r2SCAN predicts that orthorhombic Co$_{3}$RhFe$_{2}$Ga$_{2}$ (space group Fmmm, #69) has a formation energy per atom of -0.28 eV/atom.
HSE06 predicts that TaW3Mo4 (space group Pmmm) (-1.5% biaxial strain in the (100) plane) has a computed band gap of 0.00 eV.
MACE-MPA-0 (machine-learned potential) predicts that tetragonal V$_{2}$Ir$_{3}$In (space group P4/mmm, #123) (remark: without LO-TO splitting) has a top zone-centre optical mode of 267 cm-1.
PBEsol+D3(BJ) predicts that triclinic I$_{4}$BrCl (space group P1, #1) has a bulk modulus B of 15 GPa.
OFR2 predicts that rhombohedral CrTiCN (space group R3m, #160) (at 7.5 GPa) has a net magnetic moment μ of 0.55 μB per atom.
PBEsol predicts that rhombohedral Na$_{3}$Ag$_{3}$Sb$_{2}$ (space group R$\bar{3}$m, #166) has a lowest optical phonon frequency at Γ (imaginary shown as negative) of 43.10 cm-1.
LDA (VWN) gives cubic Ba$_{3}$MgTe$_{4}$ (space group Pm$\bar{3}$m, #221) a computed band gap of 0.00 eV.
r2SCAN predicts that orthorhombic MnCoPtNi (space group Pmmm, #47) (+1.5% biaxial strain in the (001) plane, other dimensions held) has a net magnetic moment μ of 1.74 μB per atom.
r2SCAN gives trigonal CaInGeH (space group P3m1, #156) a directional harmonic mean hole mass ⟨1/m$_{h}$*⟩⁻¹ of 0.670 m0.
MS1 gives hexagonal Hf$_{2}$InN (space group P6$_{3}$/mmc, #194) an average volume per atom of 16.5 Å^3/atom.
PBEsol gives orthorhombic Au$_{2}$In (space group Cmc2$_{1}$, #36) a bulk modulus B of 102 GPa.
PBEsol gives Ru3Mo3Al2 (space group R32) an electron-phonon resistivity at 300 K of 54.2 μΩ·cm.